First-principles data

| Formula | Case | Functional | Remark | seg. energy w.r.t. mid-film (negative means favorable) [eV per La] |
|---|---|---|---|---|
| vacuum-separated ZrO2 (010) slab containing 6 cation planes and constructed from the non-centrosymmetric orthorhombic structure (space group Pca2_1) | polar axis c, 2×1 cell, bare, doped with 1 La for Zr and 1 interstitial H per 54 Å² cell, dopants in the outermost cation layer | r2SCAN+rVV10 | this method missed its lab check; the doped film is only metastable with the dopants in the middle | -1.662 |